Simulation summary

With hybrid DFT (HSE06), we obtain for a two-dimensional crystal of Sn₂MgCdO₄ (remark: doubtful: it includes the strain energy of another functional's geometry) a ΔE_mix vs. isostructural 2D SnCdO₂ and 2D SnMgO₂ of -0.296 meV atom⁻¹.